First-principles data

1. ordered Cd$_{0.5}$Zn$_{0.5}$Te (space group I-42d, no. 122): r2SCAN+rVV10 elastic modulus c$_{11}$ 63.3 GPa, elastic modulus c$_{12}$ 39.7 GPa, elastic modulus c$_{13}$ 39.5 GPa, elastic modulus c$_{33}$ 60.7 GPa, elastic modulus c$_{44}$ 25.6 GPa, elastic modulus c$_{66}$ 25.6 GPa
2. ZnNiMg$_{2}$Ba (space group P4/mmm, no. 123): r2SCAN electron occupation of the 5p subshell per barium atom 6.0, DOS-weighted average of E − E$_{F}$ over occupied Ba 5p states -14.02 eV, electron occupation of the 3d subshell per nickel atom 9.2, DOS-weighted average of E − E$_{F}$ over occupied Ni 3d states -1.70 eV, electron occupation of the 3d subshell per zinc atom 10, DOS-weighted average of E − E$_{F}$ over occupied Zn 3d states -6.87 eV
3. NiAs-type BiRh: HSE06 calculated energy gap 0.00 eV [observed: band gap 0 eV (B8_1, a metal, no gap)]
4. NbYSrBaO$_{6}$ (space group F-43m, no. 216): r2SCAN+SOC energy separation of the spin-split valence bands 0.00 meV, split-off gap in the conduction band 0.077 eV, CB spin splitting 0.00 meV
5. ordered Ba$_{0.5}$Sr$_{0.5}$ZnGe (space group P-3m1, no. 164): r2SCAN mean Bader atomic volume of barium 28.6 Å^3, mean Bader atomic volume of strontium 20.1 Å^3, mean Bader atomic volume of zinc 21.2 Å^3, mean Bader atomic volume of germanium 32.4 Å^3
6. AlPdSrBa (space group R3m, no. 160): r2SCAN+rVV10 spectral extent of optical hyperbolicity 0.00 eV, ⟨ε$_{2}$^inter⟩ (800–2500 nm) 32
7. Pd5Sn2 (space group Ibam): r2SCAN orbital-resolved DOS at E$_{F}$ for Pd 4d (eV⁻¹ per Pd atom) 0.28, orbital-resolved DOS at E$_{F}$ for Sn 5s (eV⁻¹ per Sn atom) 0.095, orbital-resolved DOS at E$_{F}$ for Sn 5p (eV⁻¹ per Sn atom) 0.46
8. VFe2Ni (space group R-3m): r2SCAN magnetic moment at the Fe site 2.52 μ_B, magnetic moment at the Ni site 0.20 μ_B
9. MnSc$_{6}$P$_{2}$ (space group P-62m, no. 189): r2SCAN ⟨ε$_{2}$^inter⟩ (800–2500 nm) 30
10. Ir$_{2}$VYSb$_{2}$ (space group Pmn2$_{1}$, no. 31): r2SCAN electron effective mass m* 1.40 m_0
11. Sn$_{5}$Mg$_{9}$ (space group R-3, no. 148): r2SCAN orbital-resolved DOS at E$_{F}$ for Sn 5s (eV⁻¹ per Sn atom) 0.00, orbital-resolved DOS at E$_{F}$ for Sn 5p (eV⁻¹ per Sn atom) 0.010
12. AlRh$_{3}$Y$_{2}$ (space group R-3m, no. 166): r2SCAN compression modulus 138 GPa
13. Ac2NpN2Te2 (space group C2/m): r2SCAN+rVV10 elastic modulus c$_{46}$ 4.2 GPa
14. RbMoO$_{6}$As (space group Fddd, no. 70): r2SCAN c-axis hole mass m$_{h}$,c 8.4 m_0, hole effective mass along b 11 m_0, a-axis hole mass m$_{h}$,a 14 m_0
15. InSiTe$_{3}$ (space group C2/m, no. 12): r2SCAN+rVV10 electron occupation of the 5s subshell per indium atom 1.1, mean energy of the filled indium 5s states measured from the valence band edge -5.54 eV, electron occupation of the 5p subshell per indium atom 1.8, electron occupation of the 3p subshell per silicon atom 2.6, electron occupation of the 5s subshell per tellurium atom 1.8, mean energy of the filled tellurium 5s states measured from the valence band edge -10.63 eV
16. Rb3Tb3TeS8 (space group R-3m): r2SCAN+rVV10 hole effective mass m$_{h}$* in the (001) plane 0.83 m_0, c-axis hole mass m$_{h}$,c 9.8 m_0
17. V11W2 (space group R-3m): r2SCAN electron occupation of the 3d subshell per vanadium atom 4.0, DOS-weighted average of E − E$_{F}$ over occupied V 3d states -1.43 eV, electron occupation of the 5d subshell per tungsten atom 5.0, DOS-weighted average of E − E$_{F}$ over occupied W 5d states -2.11 eV
18. Zn$_{2}$Ni$_{9}$Zr (space group P4/mmm, no. 123): r2SCAN magnetic moment 0.23 μB per atom
19. Pd$_{2}$CuS$_{4}$ (space group Fd-3m, no. 227): r2SCAN compression modulus 104 GPa
20. PtIr$_{3}$Y$_{2}$Ge$_{4}$ (space group P-4m2, no. 115): r2SCAN total DOS at the Fermi energy calculated with SOC 0.36 per eV per atom
21. AlSr$_{4}$Sb$_{4}$ (space group P4$_{2}$/nmc, no. 137): r2SCAN+rVV10 real part ε$_{1}$ of the complex permittivity for 633 nm light 8.8, ε″(633 nm) 4.0
22. Ga$_{3}$Ti$_{7}$Hf$_{3}$Sb$_{3}$ (space group P-62m, no. 189): r2SCAN real part ε$_{1}$ of the complex permittivity for 633 nm light 0.73, ε″(633 nm) 22
23. tetragonal Hf4CoAu (space group P4/mmm, No. 123): r2SCAN ω$_{p}$ 3.36 eV, √⟨v_F²⟩ 3.42 ×10⁵ m/s, product of resistivity and mean free path 19.3 ×10⁻¹⁶ Ω m², minimum plasma energy ħω_p 1.62 eV, highest plasma frequency ω$_{p}$ in any direction 3.95 eV, ρλ along the most favorable axis 14.0 ×10⁻¹⁶ Ω m²
24. Mg6ZnIn12 (space group R-3): r2SCAN ΔE$_{f}$ -0.04 eV atom⁻¹
25. LaNi5As2 (space group Immm): r2SCAN magnetic moment 0.20 μB per atom
26. Cs$_{4}$UO$_{11}$C$_{3}$ (space group C2/c, no. 15): r2SCAN ΔE$_{hull}$ 0.0 meV per atom, crystal binding energy relative to isolated atoms 5.49 eV atom⁻¹, density 4.51 g/cc, formation energy per atom including spin-orbit coupling -2.216 eV atom⁻¹
27. GaPtGe (space group F-43m, no. 216): r2SCAN DOS(E$_{F}$) 0.31 per eV per atom
28. Al$_{4}$RhGe (space group I4$_{1}$/amd, no. 141): r2SCAN resistivity × MFP, worst axis 17.7 ×10⁻¹⁶ Ω m²
29. InMn$_{2}$Zr$_{2}$ (space group Cmmm, no. 65): r2SCAN Mn quadrupolar coupling magnitude 28.1 MHz, maximum manganese nuclear quadrupole resonance (NQR) frequency 7.53 MHz, zz component of the In electric-field-gradient tensor in its principal axis system 12.6 ×10²¹ V/m², In-site field-gradient asymmetry parameter 0.24, In quadrupolar coupling magnitude 235 MHz, maximum indium nuclear quadrupole resonance (NQR) frequency 38.9 MHz
30. SnMgBaTe$_{3}$ (space group P2$_{1}$/m, no. 11): r2SCAN+rVV10 electron effective mass m$_{n}$* (density of states) 1.1 m_0, effective DOS N$_{c}$ (T = 300 K) 2.7e+19 cm^-3, E$_{CB2}$ − E$_{CB1}$ 0.17 eV, hole mass 0.57 m_0, m$_{dh}$* 1.6 m_0, effective density of states at the valence band edge at 300 K 4.9e+19 cm^-3
31. Al$_{4}$Ni$_{2}$HfSc (space group Amm2, no. 38): r2SCAN ΔE$_{f}$ -0.67 eV atom⁻¹
32. La6AgSe5 (space group C2/m): r2SCAN+rVV10 zz component of the Ag electric-field-gradient tensor in its principal axis system -0.92 ×10²¹ V/m², Ag-site field-gradient asymmetry parameter 0.75